A surface Zn atom (bonded to 3 O, and to C of the adsorbate; 0.2 Å above the adsorbate-free surface's top heavy atom) beside the adsorbed product of the step ZnEt2 → ZnEt* + Et* on bare wurtzite ZnO(10-10) (coverage 0.75 per nm²) was studied in HSE06 ΔSCF on r2SCAN+rVV10 geometries (remark: its lab check passed, but had no case like this; the product may have lower forms), where its ΔBE(Zn 2p3/2) vs. the substrate peak equals -0.24 eV.